Simulation summary

ZnSc(PO₄)(SO₄) (#119) by DFT (r2SCAN) => G 58 GPa, Young's modulus E 153 GPa
BiSb₃₁O₄₈ (#1) by r2SCANh => enthalpy of formation -1.4 eV atom⁻¹
Ta7Se2S (Cm) by DFT (r2SCAN) => enthalpy of formation -0.5 eV atom⁻¹
AlVO₄ (#148) by DFT (r2SCAN) => net magnetic moment μ 0.0 μ_B/atom
B₃As₂P (#44) by DFT (r2SCAN) => net magnetic moment μ 0.0 μ_B/atom
KSrAuTe (#123) by hybrid DFT (HSE06) => computed Eg 2.4 eV
Hg₂GeSiP₄ (#82) by r2SCAN+rVV10 => calculated density 4.84 g/cm³, decomposition energy ΔEd (compound minus competing phases) 127 meV/atom, cohesive energy per atom 3.01 eV atom⁻¹
Na₁₅Ag(CN₂)₈ (#8) by DFT (r2SCAN) => average volume per atom 13 Å³/atom
TiAl2Si (I4/mmm) by DFT (r2SCAN) => enthalpy of formation -0.4 eV atom⁻¹
(111)-oriented K₂YBiTe₄ surface (#10) by r2SCAN+rVV10 => ionization potential (IP) 4.8 eV
Zr₈Ge₈Sb₂AsTe₅ (#35) by DFT (r2SCAN) => net magnetic moment μ 0.0 μ_B/atom
ThAuH (#63) by DFT (r2SCAN) => enthalpy of formation -0.7 eV atom⁻¹
BaGeC (#63) by DFT-LDA => average volume per atom 23 Å³/atom
NaSi₂N₃ (#44) by derived from HSE06, and from the study of self-trapping (r2SCAN+rVV10, with the carrier's self-interaction removed) => computed Eg − STH level depth 3.29 eV
K₂Co₃Ga₁₃ (#51) by r2SCAN+rVV10 => enthalpy of formation -0.2 eV atom⁻¹
KBaMn₃As₃ (#129) by hybrid DFT (HSE06) => computed Eg 1.2 eV
AlNbS₂I₅ (#12) by rev-vdW-DF2 => enthalpy of formation -0.7 eV atom⁻¹
Ba2NiPt2 (P-3m1) by DFT (r2SCAN) => bulk modulus B 25 GPa
emplectite (BiCuS₂) by r2SCAN+rVV10 => calculated density 6.47 g/cm³, decomposition energy ΔEd (compound minus competing phases) -4 meV/atom, cohesive energy per atom 3.56 eV atom⁻¹ [measured: density 6.38 g/cm³ (emplectite)]
SrAg₃₅ (#187) by DFT (r2SCAN) => computed Eg 0.0 eV
Li₃GaF₆ (#206) by hybrid DFT (HSE06) => computed Eg (direct) 9.17 eV
CoIr₄ (#87) by DFT (r2SCAN) (remark: the magnetic order is undecided) => net magnetic moment μ 0.0 μ_B/atom
CaNiFeO(PO₄)₂ (#62) by r2SCAN+U => computed Eg 0.7 eV
(101̄2)-oriented V₂SiC surface (#194) by DFT (r2SCAN) => surface energy 2.5 J/m²
(0001)-oriented Ti₂Os surface (#164) by DFT (r2SCAN) => work function 3.5 eV
(001)-oriented Rb₂HgH₄ surface (#63) by DFT (r2SCAN) (remark: perhaps lowered by a distortion) => surface energy 0.2 J/m²
Si₄TeSe₇ (#3) by DFT (r2SCAN) => computed Eg 2.4 eV
MgAl₂Se₂S₂ (#166) by HSE06+D3 => computed Eg (direct) 3.51 eV, computed band gap including spin-orbit coupling 3.23 eV, calculated density 3.32 g/cm³, decomposition energy ΔEd (compound minus competing phases) 26 meV/atom
Pb₂Ac₂O₇ (#4) by r2SCAN+rVV10 => bulk modulus B 121 GPa
MnZn₅Sn₅SiSb₃As₉ (#1) by r2SCANh => max. atomic moment 4.28 μB, magnetization 0.00 T
PbFCl-type YSF by DFT (r2SCAN) => computed Eg (direct) 1.77 eV
Ca₉La₂O₁₂ (#164) by hybrid DFT (HSE06) => net magnetic moment μ 0.0 μ_B/atom